Simulation summary

* Cr1 Mn4 Rb1 S8 (Cm): PBEsol average distance between Cr and its 6 nearest neighbours 2.355 Å, average distance between Mn and its 6 nearest neighbours 2.321 Å
* Cr2 Fe1 Mo1 Ta2 (C2/m): PBEsol average distance between Cr and its 6 nearest neighbours 2.451 Å, average distance between Mo and its 6 nearest neighbours 2.457 Å